Simulation summary

- VRh4Zn2Ge (P4/mmm): DFT (r2SCAN) minimum rhodium–germanium bond distance d_min 2.58 Å, minimum rhodium–zinc bond distance d_min 2.58 Å, minimum vanadium–rhodium bond distance d_min 2.61 Å
- Pd3BBi (Pm-3m): DFT (r2SCAN) minimum palladium–boron bond distance d_min 2.15 Å, minimum palladium–bismuth bond distance d_min 3.04 Å
- guanine (C5H5N5O) (P2_1/c): r²SCAN+rVV10 minimum hydrogen–nitrogen bond distance d_min 1.02 Å, minimum carbon–hydrogen bond distance d_min 1.08 Å, minimum carbon–oxygen bond distance d_min 1.25 Å, minimum carbon–nitrogen bond distance d_min 1.33 Å
- Ba4BiSbO (I4mm): r²SCAN+rVV10 minimum barium–oxygen bond distance d_min 2.64 Å, minimum barium–antimony bond distance d_min 3.42 Å, minimum barium–bismuth bond distance d_min 3.69 Å